Calculated properties

Calculations on O replacing Se in MgZn$_{7}$Se$_{8}$ (space group F-43m, no. 216) (site 16e of an ordered alloy, neighbours 3×Zn and 1×Mg, ⟨d⟩ = 2.47 Å) with DD-RSH-CAM yield a stable dopant charge state q (the only one) of 0.00 e.
Calculations on Bi replacing Sb in Al$_{2}$SbAs (space group P-4m2, no. 115) (alloy with an ordered atomic arrangement) with HSE06 hybrid DFT yield a stable dopant charge state q (the only one) of 0.00 e.
Calculations on a Pd interstitial in InSb-I with HSE06 hybrid DFT (remark: a lower state may be missing; a further charge may be stable; this method missed its lab check) yield a stable dopant charge state q (the only one) of 0.00 e.
Calculations on a Pt interstitial in galena (PbS) (space group Fm-3m, no. 225) with DD-RSH-CAM (remark: a lower state may be missing; a further charge may be stable; this method missed its lab check) yield a stable dopant charge state q (the only one) of 0.00 e.
With r²SCAN+rVV10 with HSE06 band edges, we obtain for Gd on Al's site in In3AlAs4 (space group P-43m) (an ordered alloy) a stable dopant charge state q (the only one) of 0.00 e.